DFT results

We ran optB88-vdW//r2SCAN+rVV10 on the reaction Ru(EtCp)2 → Ru(EtCp)* + EtCp* (Ru(EtCp)2 = bis(ethylcyclopentadienyl)ruthenium) at a full inhibitor layer of (dimethylamino)trimethylsilane (bound by SiMe3(NMe2) → SiC5H14N* + ½ H2; 1.9 per nm²) on Cu(110) (clean surface) (1.08 nm² periodic slab model) (remark: not checked against measurements; a surface atom is drawn up, over an unknown barrier; from a constrained structure, not a true saddle; the inhibitors move aside, over an unknown barrier) and found that its transition-state energy (relative to the separated reactants) is 2.74 eV, its activation barrier (from the adsorbed state) is 3.74 eV and its shift of the transition-state energy by the inhibitor (inhibited less uninhibited surface, each at its best site) is 2.70 eV.